LAK ΔSCF on r2SCAN geometries predicts that an O atom (neighbours Ga at 1.92 Å (which has 4 O), In at 2.15 Å (5 O), In at 2.22 Å (6 O), In at 2.23 Å (6 O); 2.71 Å from the defect) at an O vacancy holding one H (charge +1; as H on metal; the missing O was bonded to 2 In and 2 Ga; nearest metals Ga at 2.0 Å, In at 2.1 Å, Ga at 2.3 Å, In at 2.7 Å and Ga at 3.3 Å) in amorphous In-Ga-O with In:Ga = 3:1 (remark: not checked against measurements; a learned potential made the glass; without the cell's charged background, about 0.2 eV higher per unit of positive charge) has a XPS chemical shift ΔE_b of the O 1s level relative to its mean in the defect-free film of 0.44 eV.
transition-state theory with Eckart tunneling on CCSD(T)//ωB97X-D3(BJ) predicts that the gas-phase reaction of Ni(CO)3 with Si2H6 giving the oxidative-addition product Ni(SiH3)2(CO)3 (remark: the same calculation in ωB97M-V missed its lab check on rates; may be far slower at low pressure; its basis overbinds saddles with such heavy atoms, so the barrier is probably too low) has a log₁₀ of the rate coefficient in cm³ molecule⁻¹ s⁻¹ at 100 °C in the high-pressure limit of -14.5, a log₁₀ of the rate coefficient in cm³ molecule⁻¹ s⁻¹ at 200 °C in the high-pressure limit of -14.4, a log₁₀ of the rate coefficient in cm³ molecule⁻¹ s⁻¹ at 300 °C in the high-pressure limit of -14.3 and a log₁₀ of the rate coefficient in cm³ molecule⁻¹ s⁻¹ at 400 °C in the high-pressure limit of -14.1.
r2SCAN on HSE06 geometries predicts that an interstitial H atom next to Ge on the Al site in α-aluminum(III) oxide in R-3c, #167 (charge -1, spin 1/2, about C3 symmetry, nucleus: Ge with 1 H at 1.48 Å and 3 O at 1.95 Å, part of the defect and with the most spin) (remark: the isotropic part lacks core polarization) has an isotropic ⁷³Ge hyperfine constant of -1149 MHz and a uniaxial part (A∥ − A_iso)/2 of the Ge-73 hyperfine tensor of -16.7 MHz.
G₀W₀@r2SCAN + r2SCAN relaxation energies predicts that Cu on the B site in cubic boron monophosphide (remark: less sure for a partly filled d or f shell; may be too deep; not converged with the cell's size; not checked against measurements) has a charge-state transition level (+1/0) referenced to the VBM of 0.45 eV.
r2SCAN-D4/SMD//B3LYP-D4 gives Ga-O cleavage by aqueous acetic acid in a Ga(OH)2(H2O)-OGa(OH)2(H2O) cluster representing Ga2O3 (3 further explicit waters, etchant at 1 mol/L, a path on which the metal first binds the new group) (remark: this method missed its lab check; the change with temperature is unreliable; the metal has fewer neighbors than in many solids, so may react far more easily than its film; the metal may hold too few waters; ωB97M-V's barriers on metals are below measured ones; forms with a further bridge, which can be much lower, were left out) a common logarithm of the transition-state theory (TST) rate per bond per second in 1 molar etchant at 80 °C of 6.6.
RPBE//r2SCAN+rVV10 gives the reaction OH(surface) + HF(g) → F(surface) + H2O(g) on hydroxylated β-Ga2O3(010), with 5.8 terminal OH and 5.8 bridging OH per nm², after replacing 2.9 OH per nm² by F (1.37 nm² cell) (remark: not checked against measurements) a mean differential reaction energy over the range from zero to this coverage of -0.48 eV and a mean energy change of the reaction on going from 0.7 nm⁻² to this coverage of -0.48 eV.
rev-vdW-DF2 gives O3 adsorbed on Ir(111) (remark: this method missed its lab check; some starts fell apart, so it may be short-lived) an energy of adsorption (negative = exothermic) of -2.67 eV and an E_f (vs. H2O(g), H2(g)) of 5.91 eV.
r²SCAN gives Ir4Si5 in P21/m, #11 (r2SCAN structure, axes b < a < c) a mean Fermi velocity v_F of 7.38 ×10⁵ m/s.
HSE06-D3(BJ)//r2SCAN+rVV10 predicts that the reaction [C2H5O]* + Ru(EtCp)2 → EtCp* + [C2H5O]Ru(EtCp) (Ru(EtCp)2 = bis(ethylcyclopentadienyl)ruthenium) at a full inhibitor layer of ethanol (bound by EtOH + OH* → C2H5O* + H2O; 5.9 per nm²) on a-HfO2 slab with 6.7 surface OH per nm² (1.19 nm² cell) (remark: not checked against measurements; an inhibitor lifts off the surface, over an unknown barrier; from a constrained structure, not a true saddle; one patch of a glass that a learned potential made) has an energy of the transition state with respect to the separated reactants of 4.35 eV and an activation barrier from the adsorbed state of 5.22 eV.
GGA-PBEsol gives Al5W in P6322, #182 (remark: not checked against measurements) a Sharvin conductance per unit area through the (0001) plane of 0.276 ×10¹⁵ S/m², a Sharvin conductance per unit area through the (10-10) plane of 0.320 ×10¹⁵ S/m², a Sharvin conductance per unit area through the (11-20) plane of 0.326 ×10¹⁵ S/m², a Sharvin conductance per unit area through the (10-11) plane of 0.307 ×10¹⁵ S/m² and an orientation-averaged ballistic conductance per unit area of 0.304 ×10¹⁵ S/m².
optB88-vdW//rev-vdW-DF2 predicts that the reaction Ru(CH3NC(CH3)NCH2)(Me-amd)(CO)2* → Ru(Me-amd)(CO)2* + CH3NC(CH3)NCH2* on Ru(10-11) (Me-amd: N,N'-dimethylacetamidinate) (remark: this method puts whole depositions too far uphill) has a reaction energy at infinite separation of the adsorbed species of -0.95 eV.
r2SCAN-D4//ωB97X-D3(BJ) gives the dissociation of gaseous SiF2(OSiH3) into SiF2 and SiH3O (remark: not checked against measurements) a D_0 of 3.77 eV.
r²SCAN gives W on the Hf site in ordered Hf0.5Zr0.5O2 in Cmmm, #65 (remark: this charge state isn't settled) a Q_Bader(W), q = -2 of 1.96 e.
ωB97M-V/SMD//B3LYP-D4 with no outer waters and a literature proton hydration energy gives the aqueous half-reaction [Co(C2H3N3)(H2O)5]³⁺ + e⁻ ⇌ [Co(C2H3N3)(H2O)5]²⁺ (ligand, in any protonation state: 1,2,4-triazole) (remark: this method missed its lab check; the method's mean absolute error on like measurements is 0.49 V) a standard potential E° vs. SHE of 2.59 V.
PBEsol (partly with r2SCAN force constants) + T-matrix and Boltzmann transport predicts that Zn on C's site in C in Fd-3m (charge +1, 3 unpaired electrons, no free-carrier scattering, 1e20 defects/cm³) (remark: the same calculation in r2SCAN missed its lab check on dopants that give free carriers; leaves out scattering by the defect's spin or reorientation; from a small supercell, whose images affect the defect strongly) has an avg. phonon-defect scattering rate (ΔM only, f = 4 THz) of 1.2 ns⁻¹, an avg. phonon-defect scattering rate (ΔM only, f = 6 THz) of 10 ns⁻¹, an avg. phonon-defect scattering rate (ΔM only, f = 8 THz) of 83 ns⁻¹, an avg. phonon-defect scattering rate (ΔM only, f = 12 THz) of 250 ns⁻¹, an avg. phonon-defect scattering rate (ΔM only, f = 16 THz) of 75 ns⁻¹ and an avg. phonon-defect scattering rate (ΔM only, f = 24 THz) of 78 ns⁻¹.
DD-r2SCAN gives an interstitial Fe atom in 4H-carborundum (net spin 3 μB at charge +1 and 2 μB at charge 0, in a metastable form at charge 0) (remark: such values missed their lab check) an E_em for electron capture at q = +1 (vertical, if radiative) of 0.84 eV, a vertical absorption energy for exciting an electron from the defect at charge 0 to the conduction band of 1.66 eV, an E_em for hole capture at q = 0 (vertical, if radiative) of 1.84 eV and a vertical valence-band-to-defect transition energy, initial charge +1 of 2.66 eV.